DFT results

With r²SCAN+rVV10, we obtain for orthorhombic TaCN₃ in Cmc2₁ a magnetization M of 0.00 μB/atom.
With DFT-r2SCAN, we obtain for trigonal Sr₃WCr₂MnCu₂ in P3̄m1 a ρ of 5.02 g/cm^3, an energy relative to competing phases of 76 meV atom⁻¹, an atomization energy per atom of 3.45 eV atom⁻¹ and a total DOS at the Fermi energy of 0.42 per eV per atom.
Calculations on trigonal LaHfFe₂ intermetallic in P3m1 with DFT-r2SCAN yield an atomic volume of 21.2 A^3/atom.
With DFT-r2SCAN, we obtain for monoclinic Mg₂ZrB₄O₁₀ in Pc a shear modulus G of 128 GPa and an elastic modulus (E) of 314 GPa.
Calculations on monoclinic zirconium tantalum oxide (ZrTa₂O₆) in P2₁/c with DFT-r2SCAN yield a magnetization M of 0.00 μB/atom.
Calculations on the (0001) face of D019 TiCo₃ with DFT-r2SCAN yield a γ_surf of 2.10 J m-2.
With r²SCAN+rVV10, we obtain for monoclinic B₈O₃S₆ in C2 a calculated bandgap energy of 3.16 eV.
With DFT-r2SCAN, we obtain for hexagonal Sc₅Sn₃ intermetallic in P6₃/mcm a shear modulus G of 56 GPa and an elastic modulus (E) of 135 GPa.
With DFT-r2SCAN, we obtain for tetragonal molybdenum nitride (Mo₃N₂₀) in I4₁/amd an atomic volume of 28.6 A^3/atom.
Calculations on triclinic indium molybdenum oxide (In₂MoO₃) in P1 with DFT-r2SCAN yield an E_form of -1.53 eV atom⁻¹.
Calculations on the (101) face of tetragonal lanthanum scandium cobalt carbide (LaScCo₂C₂) in P4̄m2 (no spin) with DFT-PBEsol yield a γ_surf of 1.67 J m-2.
With DFT-r2SCAN, we obtain for monoclinic zirconium titanium oxide (Zr₂TiO₆) in Pc a magnetization M of 0.00 μB/atom.
With DFT-r2SCAN, we obtain for monoclinic iron indium telluride (FeIn₂Te₄) in Cm a shear modulus G of 13 GPa.
With G0W0 from HSE06 with spin-orbit coupling, we obtain for scrutinyite (PbO₂) an E_inv (G0W0, negative for inverted bands) of 0.38 eV, an energy margin of the topological classification (G0W0) of 0.38 eV and a lasting inversion energy E_inv at the G_0W_0 level of 0.38 eV.
Calculations on the (100) face of tetragonal Hf₃Co₄Pd₂In₃ intermetallic in I4/mmm with DFT-r2SCAN yield a workfunction of 4.32 eV.
Calculations on monoclinic titanium manganese gold phosphide (TiMnAuP) in Pm with r²SCAN+rVV10 yield a max. atomic moment of 4.19 μ_B, a spontaneous magnetization of 0.00 T, a modulus of the electron spin polarization P(EF) of 1 % and an energy advantage of parallel spin alignment over the best alternative arrangement of -119 meV per magnetic atom.
With r²SCAN+U+rVV10, we obtain for monoclinic bismuth vanadium oxide (BiV₃O₆) in P2₁/c an E_form of -2.23 eV atom⁻¹.
With r²SCAN+rVV10, we obtain for triclinic magnesium manganese tantalum selenide (MgMnTa₂Se₆) in P1 (remark: the magnetic order is undecided) a magnetization M of 0.19 μB/atom.
Calculations on orthorhombic Sc₂Si₂N₄Se in Pmn2₁ with r²SCAN+rVV10 yield a magnetization M of 0.00 μB/atom.
With DFT-r2SCAN, we obtain for orthorhombic titanium tantalum nitride (TiTaN₃) in Amm2 a ρ of 7.40 g/cm^3, an energy relative to competing phases of 40 meV atom⁻¹ and an atomization energy per atom of 6.84 eV atom⁻¹.
Calculations on AgZn2(PO4)2 in I4cm with DFT-r2SCAN yield an atomic volume of 14.6 A^3/atom.
With DFT-r2SCAN, we obtain for triclinic indium vanadium molybdenum sulfide (In₂V₃Mo₆S₁₈) in P1̄ a ρ of 4.04 g/cm^3, an energy relative to competing phases of 87 meV atom⁻¹, an atomization energy per atom of 4.58 eV atom⁻¹ and a total DOS at the Fermi energy of 0.16 per eV per atom.
With r²SCAN+rVV10, we obtain for trigonal zinc palladium gallium telluride (ZnPdGa₂Te₅) in P3m1 a ρ of 6.26 g/cm^3, an energy relative to competing phases of 44 meV atom⁻¹, an atomization energy per atom of 3.14 eV atom⁻¹ and a total DOS at the Fermi energy of 0.18 per eV per atom.
With r²SCAN+U, we obtain for usovite-type Ba₂CaCoFe₂F₁₄ an energy gain ΔE of the lowest spin order identified, collinear or noncollinear, vs. the candidate's own order of 0.0 meV per magnetic atom, a non-collinear energy gain ΔE at fixed cell and atomic positions of 0.0 meV per magnetic atom, an E(lowest collinear) − E(noncollinear) of 0.0 meV per magnetic atom, a noncoplanar stabilization energy relative to the most stable coplanar or collinear spin configuration of 0.0 meV per magnetic atom, a stabilisation of the most favourable collinear or non-collinear magnetic structure with respect to FM of 17 meV per magnetic atom and a net magnetization after relaxing the spin orientations of 0.30 T.